DFT results

Crystal  Space group  Case  Theory  Remark  Result
SiH2(NEt2)2 adsorbed on hydroxylated monoclinic HfO2(-111), with 2.3 terminal OH, 2.3 bridging OH and 2.3 H2O per nm²  -  molecular adsorption, coverage 0.57 nm⁻²  rev-vdW-DF2//r²SCAN+rVV10  not checked against measurements  adsorption energy (negative if bound) -0.87 eV
YPt2Si2  P4/nmm, #129  r2SCAN-relaxed structure  PBEsol + Boltzmann transport with a constant mean free path  the same calculation in r2SCAN missed its lab check  apparent carrier density from the size of the mean Hall coefficient at 295 K 7.59 ×10²² cm⁻³; Hall mobility at 295 K per nm of mean free path 0.685 cm²/(V s)
Si–H bond rupture in aqueous medium with F⁻ as the etching species (SiGe represented by the cluster Si(GeH3)2F–H)  -  extra explicit waters: 3, etchant: 1 M, mechanism: associative  PBE0-D3(BJ)/SMD//B3LYP-D4  this method missed its lab check  Gibbs energy of the reactant complex relative to the separated reactants (25 °C) 33.1 kJ/mol; Gibbs energy of the intermediate relative to the separated reactants (adduct, 25 °C) 9.4 kJ/mol; Gibbs energy of the second transition state relative to the separated reactants (Si-H breaks and H transfer, 25 °C) 91.0 kJ/mol; Gibbs energy of the product complex relative to the separated reactants (25 °C) -58.5 kJ/mol
the reaction Ta(CH3O)2(NH3)* → Ta(CH3OH)(CH3O)(NH2)* on N-terminated ε-TaN(10-11)  -  -  harmonic transition-state theory on optB88-vdW//rev-vdW-DF2  the same calculation in rev-vdW-DF2 missed its lab check on barriers  log10 of the forward rate constant in s⁻¹ (200 °C) 0.4; log10 of the forward rate constant in s⁻¹ (300 °C) 2.5; log10 of the forward rate constant in s⁻¹ (400 °C) 4.0; log10 of the backward rate constant in s⁻¹ (300 °C) 6.4
O3* → O2* + O* on Ir(111) precovered with 5.8 O/nm²  -  surface cell area 1.03 nm²  r²SCAN+rVV10//rev-vdW-DF2  the same calculation in rev-vdW-DF2 missed its lab check on clean surfaces' barriers; no saddle was found on the path  energy of the proposed path's top above the separately adsorbed products 1.92 eV; energy of the proposed path's top relative to the gas-phase reactant -2.87 eV
bare tungsten(110)  -  tetrakis(dimethylamido)molybdenum adsorbed on a full inhibitor layer of butanethiol (bound by BuSH → C4H9* + S* + ½ H2; 2.7 per nm²), less one molecule per cell,, 1.48 nm² supercell, gas pressure 10 Pa  transition-state theory on r²SCAN+rVV10  not checked against measurements; it binds more strongly between the inhibitors; rates may be too high at low temperature; with estimated vibrations  log10 of the equilibrium fractional coverage by the intact molecule, ignoring reactions (250 °C) -4.2
antimony-doped wurtzite AlN (8.33% of cation sites)  -  zero external stress, random alloy modelled by one Al44Sb4N48 SQS, no domain walls  LDA  the same calculation in r2SCAN+rVV10 missed its lab check  piezoelectric constant d33 4.0 pm/V; piezoelectric constant d31 -1.9 pm/V; piezoelectric constant d15 -1.5 pm/V; piezoelectric constant d33,f of a clamped film (along c) 2.84 pm/V
4H-silicon carbide  -  Si-site Au, polytype 4H, Si h-site, defect charge -1, spin 2S = 2, no carrier-phonon scattering, N_def = 1×10²⁰ cm⁻³  PBEsol (partly with r²SCAN force constants) + T-matrix and Boltzmann transport  the same calculation in r2SCAN missed its lab check on dopants that give free carriers; leaves out scattering by the defect's spin or reorientation; from a small supercell, whose images affect the defect strongly; rough, as its distortion may be an artifact of one k-point; the force constants are rough; sensitive to a small gap between the defect's levels  mean phonon-defect scattering rate from the mass change alone (2 THz) 5.2 ns⁻¹; mean phonon-defect scattering rate from the mass change alone (3 THz) 80 ns⁻¹; mean phonon-defect scattering rate from the mass change alone (4 THz) 800 ns⁻¹; mean phonon-defect scattering rate from the mass change alone (6 THz) 110 ns⁻¹; mean phonon-defect scattering rate from the mass change alone (8 THz) 60 ns⁻¹; mean phonon-defect scattering rate from the mass change alone (12 THz) 67 ns⁻¹
hydroxylated α-Al2O3(0001) surface with 15.3 bridging OH groups per nm²  -  band of the symmetric Si-C stretch of CH3 bonded to Si (one mode per cell) at the reacting site after the step O-H* + SiMe3(NMe2) → O-SiMe3* + HNMe2, cell area 1.4 nm²  PBEsol  not checked against measurements; the product may have lower forms  infrared intensity (per cell, field normal to the surface) 1.0 km/mol
Ta-site Rh in amorphous Ta50C25N25  -  avg. over sites  r2SCAN  not checked against measurements; a learned potential made the glass; sites were chosen for an easy hop of the host's atom  binding energy to a neighbouring Ta vacancy (positive if they attract) -0.61 eV
β-Ga2O3  C2/m  C on O's site, charge +3, spin 1/2, on the O site with 3 Ga at a mean 1.91 Å, about C1 symmetry, nucleus: Ga with 5 O at 1.90 to 2.01 Å, 3.41 Å from the atom with the most spin  HSE06  this charge is never the stable one  quadrupole coupling eQVzz/h of ⁶⁹Ga 31.1 MHz; field-gradient asymmetry η 0.16; net spin on the atom (in its Voronoi cell) 0.005 electrons; net s spin on the atom (in its PAW sphere) 0.001 electrons; net p spin on the atom (in its PAW sphere) 0.002 electrons; net d spin on the atom (in its PAW sphere) 0.001 electrons
an O vacancy with added 2 F near the interface of amorphous Al2O3 on amorphous InGaZn4O7  -  1.9 Å into the amorphous Al2O3 from interface 1  r2SCAN  one site in one model; a lower structure may be missing; not checked against measurements  binding energy (positive if bound) relative to 2 separate atoms of interstitial F 3.7 Å into the amorphous Al2O3 (Fermi level at the VBM of amorphous InGaZn4O7) 2.01 eV; binding energy (positive if bound) relative to 2 separate atoms of interstitial F 3.7 Å into the amorphous Al2O3 (Fermi level at mid-gap of amorphous InGaZn4O7) 2.01 eV; binding energy (positive if bound) relative to 2 separate atoms of interstitial F 3.7 Å into the amorphous Al2O3 (Fermi level at the CBM of amorphous InGaZn4O7) 2.01 eV
a-GaZnO (Ga:Zn = 1:2)  -  Ga atom (bonded to 4 O at 1.80 to 1.87 Å) (the 2nd highest in coupling of 3 such), melt-quench model no. 2, without defects  LAK on r²SCAN geometries  such values missed their lab check; a learned potential made the glass  quadrupole coupling C_Q of ⁷¹Ga -9.3 MHz
a free-standing (-101) film of 8 cation layers cut from monoclinic (P21/c) Hf0.5Zr0.5O2  -  Hf and Zr in alternate planes, bare  r²SCAN+rVV10  not checked against measurements; the k-mesh can miss a band edge  electron affinity (from the bulk band edge, mean of both faces) 2.44 eV
amorphous InGaZnO4 (cooled at 270 K/ps)  -  In atom (bonded to 6 O; 2.49 Å from the defect) at interstitial H (charge +1; as a hydroxyl; nearest metals In at 2.5 Å, Zn at 2.5 Å, Zn at 2.7 Å, Zn at 2.7 Å and In at 2.7 Å)  r2SCAN  not checked against measurements; a learned potential made the glass; without the cell's charged background, about 0.2 eV higher per unit of positive charge; with the core hole its sign may differ  initial-state In 1s binding-energy shift (relative to its element's mean in the defect-free film) 0.20 eV; initial-state In 1s binding-energy shift (relative to the same atom without the defect) 0.13 eV
ring opening of adsorbed cyclo[CCH(O)CH2CH2CCHCHCH] to CCHCHCHCCH2CH2CHO* on Rh(111)  -  -  harmonic transition-state theory on optB88-vdW//rev-vdW-DF2  the same calculation in rev-vdW-DF2 missed its lab check on barriers  log10 of the forward rate constant in s⁻¹ (200 °C) 5.7; log10 of the forward rate constant in s⁻¹ (300 °C) 7.1; log10 of the forward rate constant in s⁻¹ (400 °C) 8.1; log10 of the backward rate constant in s⁻¹ (300 °C) 6.2